Task: estimate the DFT (PBEsol) result for a two-dimensional crystal of MnFeSSe (uniaxial ΔL/L_0 = +2.4% along the in-plane direction orthogonal to a shortest lattice vector) (remark: doubtful).
Answer: density of states within about 0.2 eV of the Fermi energy 0.532 states/eV per atom, spin polarization near the Fermi level 4.55 %, largest local spin magnetic moment μ_spin 2.500 Bohr magnetons, E(ε) − E(0) 0.978 meV atom⁻¹ and in-plane uniaxial stress (+ tensile, − compressive) 0.484 N/m

Q: What does PBEsol+D3(BJ) give for orthorhombic antimony(III) selenide ((100)-plane biaxial strain: -0.75%)?
A: The theoretical minimum vertical band gap is 0.812 eV.
Experimentally, unstrained Sb2Se3 (Pnma) has a smallest direct gap of 1.22 eV.